Calculated properties

monoclinic hafnium titanate (HfTiO4) in P2_1/m, N incorporated on the O sublattice (N_O) (next to 1 Ti), 1 in 32 / DFT-r2SCAN / M_tot per cell 1 Bohr magnetons / largest on-site spin moment 0.543 Bohr magnetons
tetragonal cadmium chloride (CdCl2) in P-4m2, In incorporated on the Cd sublattice (In_Cd), 1 in 8 / DFT (LDA) / M_tot per cell 0.926 Bohr magnetons / largest on-site spin moment 0.471 Bohr magnetons
2H-tungsten diselenide, neutral missing W atom (v_W), 24-atom cell / rev-vdW-DF2 (remark: doubtful: the moment doesn't fit the electron count, so bands are partly filled on this k-mesh) / M_tot per cell 0.747 Bohr magnetons / largest on-site spin moment 0.098 Bohr magnetons
rhombohedral bismuth ferrite in R3c, neutral missing Bi atom (v_Bi), 40-atom cell / DFT-PBEsol / M_tot per cell 1 Bohr magnetons / largest on-site spin moment 3.348 Bohr magnetons
tetragonal tungsten molybdenum oxide WMoO6 in P4cc, P incorporated on the O sublattice (P_O) (next to 1 W), 1 in 24 / rSCAN (remark: doubtful: the moment doesn't fit the electron count, so bands are partly filled on this k-mesh) / M_tot per cell 1.444 Bohr magnetons / largest on-site spin moment 0.675 Bohr magnetons
rhombohedral NbTaLiNaO6 in R3, neutral interstitial Li (Li_i), 40-atom cell / r2SCAN+rVV10 (remark: doubtful) / M_tot per cell 0.333 Bohr magnetons / largest on-site spin moment 0.038 Bohr magnetons
SnSiO4 in C2221, N substituting for O (site 1 of 2), 1 in 16 / DFT-PBE / M_tot per cell 1 Bohr magnetons
tetragonal lead titanate in P4mm, Ta incorporated on the Ti sublattice (Ta_Ti), 25% Ta / PBE+U (remark: doubtful) / M_tot per cell 0.156 Bohr magnetons / largest on-site spin moment 0.046 Bohr magnetons
trigonal cadmium zinc sulfide Cd3Zn5S8 in P3m1, Cl incorporated on the S sublattice (Cl_S) (site 4 of 8), 4.17% Cl / DFT (LDA) (remark: doubtful) / M_tot per cell 0.454 Bohr magnetons / largest on-site spin moment 0.095 Bohr magnetons
hexagonal MoWS2Se2 in P-6m2, neutral missing W atom (v_W), 24-atom cell / DFT (LDA) (remark: doubtful) / M_tot per cell 0.000 Bohr magnetons
monoclinic Mg2GeSiN4 in Pc, Bi incorporated on the Si sublattice (Bi_Si), 1 in 4 / DFT (LDA) / M_tot per cell 0.999 Bohr magnetons / largest on-site spin moment 0.113 Bohr magnetons
thiogallate-type cadmium thioaluminate, neutral missing Al atom (v_Al) (site 1 of 2), 35-atom cell / DFT-PBE / M_tot per cell 1 Bohr magnetons / largest on-site spin moment 0.207 Bohr magnetons